Computed values

Mn2Zr3Se8 (C2/m, #12) | r2SCAN+rVV10 | elastic constant C44: 21.0 GPa | elastic constant C55: 25.0 GPa | elastic constant C66: 22.9 GPa | elastic constant C15: 6.9 GPa | elastic constant C25: -0.7 GPa | elastic constant C35: -1.0 GPa